Calculated properties

A surface W atom (bonded to 10 W, and to O and Mo of the adsorbate; 0.1 Å above the adsorbate-free surface's top heavy atom) beside the adsorbed product of the step MoO2Cl2 → MoOCl2* + O* on bare W(110) (coverage 0.88 per nm²) was studied in RPBE ΔSCF on r2SCAN+rVV10 geometries (remark: its lab check passed, but had no case like this; the product may have lower forms), where its Fermi-referenced W 4f7/2 XPS binding energy calibrated to a single measured peak equals 31.31 eV and its W 4f7/2 core-level shift with respect to the substrate line equals -0.08 eV.